Simulation summary

HSE06 predicts that the (001) face of orthorhombic Au₆Ag₅In in Immm (6.1 Å film) (remark: doubtful) has a work function of 4.60 eV.
HSE06 gives the (010) face of orthorhombic TaCo₂B₄ in Immm (7.8 Å film) a work function of 4.92 eV.
r2SCAN+SOC predicts that the (100) surface of CaLaZn in I4mm (5.4 Å film) has a work function of 3.23 eV.
LDA gives the (010) face of monoclinic Ag₂Al in Cm (4.4 Å film) a work function of 4.37 eV.